Simulation summary

We ran PET-MAD-S 1.6 (machine-learned potential) on silicon on the aluminum site in CuAlGe$_2$P$_4$ (#82) (1 out of 4) and found that its substitutional energy is 1.2 eV. When silicon on the arsenic site in Ga$_4$P$_2$AsSb (#38) (1 out of 4) is calculated with SevenNet-l3i5 (machine-learned potential), the substitutional energy is 1.0 eV. When zirconium on the tantalum site in Li$_2$TaNbO$_6$ (#146) (1 out of 4) is calculated with PBEsol, the substitutional energy is 1.5 eV. When palladium on the iridium site in C15 YIr$_2$ (1 out of 16) is calculated with PET-MAD-S 1.6 (machine-learned potential), the substitutional energy is 0.0 eV. We ran PBEsol on V substituting for W (site 2 of 3) in WMoSi4 (P2) (1 in 6) and found that its substitutional energy is -0.8 eV. We ran r2SCAN+SOC on hafnium on the tantalum site in TiTaSi$_2$ (#187) (1 out of 9) (remark: doubtful: it includes the strain energy of another functional's geometry) and found that its substitutional energy is -0.1 eV. We ran r2SCAN+rVV10 on Se substituting for As (next to 2 Al and 2 In) in In2AlAs3 (I-4m2) (1 in 15) (remark: doubtful: it includes the strain energy of another functional's geometry) and found that its substitutional energy is 0.5 eV. We ran MACE-MPA-0 (machine-learned potential) on yttrium on the calcium site in CaLa$_2$S$_4$ (#122) (1 out of 4) and found that its substitutional energy is 0.1 eV. When tellurium on the phosphorus site in Al$_3$NPAs (#156) (1 out of 4) is calculated with MACE-MPA-0+D3(BJ) (machine-learned potential), the substitutional energy is 1.2 eV. When Sb substituting for Te in CdHg3Se2Te2 (Cmm2) (1 in 8) is calculated with r2SCAN (remark: doubtful: it includes the strain energy of another functional's geometry), the substitutional energy is 1.1 eV. We ran LDA on bromine on the sulfur site (next to 3 Zr) in ZrTiS$_4$ (#164) (1 out of 16) (remark: doubtful: it includes the strain energy of another functional's geometry) and found that its substitutional energy is -0.4 eV. When boron on the carbon site (site 2 of 3) in SnC (#186) (1 out of 24) is calculated with revPBE (remark: doubtful: it includes the strain energy of another functional's geometry), the substitutional energy is 0.3 eV. We ran PBEsol on As substituting for Ge in B20 RhGe (P213) (1 in 16) and found that its substitutional energy is 0.7 eV. We ran PBEsol on antimony on the aluminum site in inverse perovskite Sc$_3$AlN (1 out of 7) and found that its substitutional energy is -0.8 eV. When Sb substituting for Se in Se (P3121) (1 in 27) is calculated with PBEsol (remark: doubtful), the substitutional energy is -0.1 eV. We ran MACE-MPA-0 (machine-learned potential) on gallium on the zinc site in Cd$_3$ZnS$_2$Te$_2$ (#35) (1 out of 4) and found that its substitutional energy is 0.4 eV. We ran r2SCAN on phosphorus on the carbon site in rock-salt VC (1 out of 16) and found that its substitutional energy is 1.5 eV. We ran PBEsol on La substituting for Ba in Ba2SrZr3O9 (P4/mmm) (1 in 4) (remark: doubtful) and found that its substitutional energy is 1.0 eV. When As substituting for Sn in SnSi3 (P-4m2) (1 in 8) is calculated with PBEsol, the substitutional energy is 0.1 eV. We ran r2SCAN on nitrogen on the boron site in MoAlB MAB phase (#63) (1 out of 10) and found that its substitutional energy is 3.2 eV. When mercury on the gallium site in CuGaS$_2$ (#166) (1 out of 7) is calculated with PET-MAD-S 1.6 (machine-learned potential), the substitutional energy is 1.4 eV. When F substituting for O (site 4 of 4) in HfZrO4 (Pc) (1 in 16) is calculated with PBEsol, the substitutional energy is 1.3 eV. We ran PBE on tin on the scandium site (site 1 of 2) in Sc$_3$In$_2$N$_5$ (#12) (1 out of 9) and found that its substitutional energy is 5.4 eV. We ran r2SCAN on phosphorus on the selenium site (next to 1 Sn and 2 Ti) in TiSnSe$_4$ (#10) (1 out of 16) (remark: doubtful: it includes the strain energy of another functional's geometry) and found that its substitutional energy is 1.6 eV. We ran PBE on mercury on the copper site in chalcopyrite CuGaSe$_2$ (#122) (1 out of 8) (remark: doubtful: it includes the strain energy of another functional's geometry) and found that its substitutional energy is 1.1 eV. We ran r2SCAN+rVV10 on arsenic on the tellurium site (site 1 of 2) in Cu$_2$CdGeTe$_4$ (#5) (+0.75% (110) epitaxial strain, dopant fraction 1/20) (remark: doubtful: it includes the strain energy of another functional's geometry) and found that its substitutional energy is 0.7 eV. We ran PBEsol on sodium on the zirconium site (site 3 of 3) in Hf$_3$Zr$_2$Sn (#25) (1 out of 8) and found that its substitutional energy is 2.0 eV. We ran PET-OMat-S (machine-learned potential) on Sn substituting for In (site 2 of 5) in In5Al3P4As4 (P1) (1 in 10) and found that its substitutional energy is 0.5 eV. When Ge substituting for Si in pyrite-type SiP2 (Pa-3) (1 in 8) is calculated with r2SCAN (remark: doubtful: it includes the strain energy of another functional's geometry), the substitutional energy is 0.8 eV. When niobium on the tungsten site in Ta$_2$W$_2$CN$_3$ (#35) (1 out of 8) is calculated with PET-MAD-S 1.6 (machine-learned potential), the substitutional energy is -2.1 eV. When arsenic on the antimony site in La$_2$Sb (#139) (1 out of 10) is calculated with MACE-MPA-0 (machine-learned potential), the substitutional energy is -0.1 eV. We ran LDA on arsenic on the selenium site (10-fold site) in Y$_2$Se$_2$HI (#25) (1 out of 8) (remark: doubtful: it includes the strain energy of another functional's geometry) and found that its substitutional energy is 2.0 eV.